formula	symmetry	functional	result
anatase-type zirconia	-	DD-r2SCANH with spin-orbit coupling	excess of the smallest direct bandgap over the fundamental bandgap at the DD-r2SCANH level 0.22 eV
tetragonal AuMn2NaAs2	I4mm	r2SCAN+rVV10	largest principal effective mass of holes 1.41 m₀; VB1–VB2 splitting at the VBM 0.24 eV; minimum interband spacing to the next-higher band over near-edge electron states 0.38 eV; smallest energy separation to the next band among states near the valence band maximum 0.17 eV